First-principles data

Formula, Symmetry, System, Functional, Intragranular κ_lat along the a axis (grain size 100 nm) [W m⁻¹ K⁻¹], Phonon thermal conductivity in the b direction inside one 100 nm grain [W m⁻¹ K⁻¹], κ_L along c in a single 100 nm grain [W m⁻¹ K⁻¹]
CuTb3SiS7, P6_3, temperature: 600 K, r2SCAN meta-GGA, 0.88, 0.88, 1.1
La2GeS5, P21/c, at 600 K, r2SCAN meta-GGA, 0.72, 0.86, 0.76
NiZn2SeO6, C2/c, temperature: 300 K, r2SCAN+U, 3.8, 5.7, 7.0
CoFeO5P, Pnma, temperature: 600 K, r2SCAN+U, 1.5, 2.4, 1.6
RuS2, Pnnm, temperature: 300 K, r2SCAN meta-GGA, 16, 17, 24
Dy2O2CN2, P-3m1, temperature: 600 K, r2SCAN meta-GGA, 4.0, 4.0, 2.5
TaCaAsO6, P-31c, temperature: 600 K, r2SCAN meta-GGA, 2.9, 2.9, 1.4
MoCl3, P-31c, at 600 K, r2SCAN+U+rVV10, 2.0, 2.0, 0.39
Nd2BaO4, Pnma, temperature: 300 K, r2SCAN meta-GGA, 1.7, 3.7, 1.5
Au2BaS2, I4_1/amd, temperature: 300 K, r2SCAN+rVV10, 1.6, 1.6, 0.84
AlAgSiO4, I-4, temperature: 600 K, r2SCAN meta-GGA, 2.0, 2.0, 1.9
YBi(PO4)2, I-4m2, at 600 K, r2SCAN meta-GGA, 2.5, 2.5, 3.9
Cu2Al2Te3Se, C2, at 600 K, r2SCAN+rVV10, 2.0, 2.0, 2.1
α-PtO2, P-3m1, temperature: 300 K, r2SCAN+rVV10, 100, 100, 2.8
Ac2O2Se, P-3m1, temperature: 600 K, r2SCAN meta-GGA, 3.8, 3.8, 2.4
AlYTe2, Pm, temperature: 600 K, r2SCAN+rVV10, 1.9, 1.8, 1.2
Sc2SrSi3O10, P2_1/m, temperature: 600 K, r2SCAN meta-GGA, 2.6, 2.5, 2.6
K6CdO4, P63mc, at 300 K, r2SCAN meta-GGA, 1.2, 1.2, 1.4
ZnCdTe2, R3m, temperature: 300 K, r2SCAN+rVV10, 3.2, 3.2, 2.5
Sn3Se2S2, C2/m, temperature: 300 K, r2SCAN+rVV10, 0.98, 3.4, 0.77
IrNiTeO6, P-31c, temperature: 300 K, r2SCAN+U, 6.6, 6.6, 4.3
MgSe2O5, Pbcn, at 600 K, r2SCAN meta-GGA, 1.8, 1.3, 1.5
Y2CuP2O, C2/m, at 300 K, r2SCAN meta-GGA, 2.0, 3.2, 2.0
SrBa3S4, Cmmm, temperature: 600 K, r2SCAN+rVV10, 1.6, 1.5, 1.7
W2SrO6, C2/m, temperature: 600 K, r2SCAN+U, 2.3, 2.6, 1.3
V3CrGaSe8, R3m, temperature: 300 K, r2SCAN meta-GGA, 3.0, 3.0, 2.9
Sr4Se3S, R-3m, temperature: 300 K, r2SCAN+rVV10, 6.2, 6.2, 5.3
CuBSeS, I2_12_12_1, temperature: 600 K, r2SCAN meta-GGA, 2.0, 2.1, 2.1
Li3BS3, Pnma, temperature: 600 K, r2SCAN meta-GGA, 1.4, 1.2, 1.3
Sr2CaSe3, P-3m1, at 300 K, r2SCAN+rVV10, 6.4, 6.4, 5.8
CrCuSe2, R3m, temperature: 300 K, r2SCAN meta-GGA, 1.9, 1.9, 1.4
AuCsSe3, C2/c, temperature: 300 K, r2SCAN+rVV10, 0.74, 0.32, 0.54